Calculated properties

Formula	System	Theory	Remark	Mo-O separation at the saddle point for the dissociating bond [Å]	Imaginary frequency of the transition state (magnitude, rigid slab) [cm^-1]	Bader charge on the adsorbate in the transition state (net) [e]	Zero-point energy correction to the forward activation energy [eV]
reaction Mo(acac)3* → Mo(acac)2* + acac* on Mo(110) precovered with 8.0 CO per nm²	1.75 nm² cell, acac: acetylacetonate	rev-vdW-DF2	a lower path may have been missed	2.75	103	-0.77	-0.04